Within HSE06, Y3Ni8Ga in No. 8 is found to have a density of states within about 0.4 eV of the Fermi level of 0.520 states/eV per atom.